Simulation summary

MS2 predicts that CdSnSSe (P4/mmm) has a density of electronic states g(E) within roughly 0.2 eV on either side of the Fermi level of 0.172 states/eV per atom and an average vF of 7.149 10⁵ m/s.